DFT results

- K2Ca2SbBi [P4mm, No. 99], neutral antimony-on-bismuth antisite, periodic cell with 24 atoms: B1WC calculated maximum gap around the Fermi energy 1.948 eV, calculated energy separation between the highest filled and lowest empty states 1.948 eV
- Mo2RuAl5 [P4/mmm, No. 123], substitutional palladium on the ruthenium site, 1 out of 4: optB88-vdW DOS near EF (about ±0.4 eV) 0.634 states/eV per atom
- BaSr3S4 [P4/mmm], (110) surface, 6.1 Å film: HISS calculated direct gap Eg,dir 3.939 eV
- InGa2P3 [C2/m], (100) surface, 11.9 Å film: MS-B86bl (remark: doubtful: it includes the strain energy of another functional's geometry) surface energy 0.69 J m-2